First-principles data

r2SCAN gives Ir32In15SiB32 in C2/m, #12 a density of 13.66 g/cc, a decomposition energy ΔEd (compound minus competing phases) of 38 meV/atom, an atomisation energy per atom of 6.03 eV atom⁻¹ and a density of states at the Fermi level of 0.41 per eV per atom.
PBEsol predicts that WC-type ZrTe has a density of 7.80 g/cc, a decomposition energy ΔEd (compound minus competing phases) of -49 meV/atom and a density of states at the Fermi level of 0.11 per eV per atom.
r2SCAN gives IrV3O9 in C2/c a density of 4.07 g/cc, a decomposition energy ΔEd (compound minus competing phases) of 4 meV/atom and an atomisation energy per atom of 5.76 eV atom⁻¹.
r2SCAN+U predicts that scheelite GdVO4 has a density of 6.18 g/cc and a decomposition energy ΔEd (compound minus competing phases) of 21 meV/atom. In the lab, GdVO4 (I41/amd) shows a density of 5.47 g/cm³ (single crystal).
r2SCAN gives BiGa7(BF4)8 in I-42m, #121 a density of 3.00 g/cc, a decomposition energy ΔEd (compound minus competing phases) of 73 meV/atom and an atomisation energy per atom of 4.61 eV atom⁻¹.
optB86b-vdW predicts that Ba2PdGa in R3m, #160 has a density of 5.09 g/cc, a decomposition energy ΔEd (compound minus competing phases) of 10 meV/atom and a density of states at the Fermi level of 1.10 per eV per atom.
r2SCAN+rVV10 predicts that Hg2NpO4 in C2/c, #15 has a density of 8.98 g/cc, a decomposition energy ΔEd (compound minus competing phases) of 80 meV/atom and an atomisation energy per atom of 4.31 eV atom⁻¹.
r2SCAN predicts that C1b MnPtSb has a density of 10.28 g/cc, a decomposition energy ΔEd (compound minus competing phases) of -41 meV/atom, an atomisation energy per atom of 4.41 eV atom⁻¹ and a density of states at the Fermi level of 0.30 per eV per atom. In experiments on it, the density is 10.38 g/cm³ (C1b, slowly cooled from 850 C, ordered).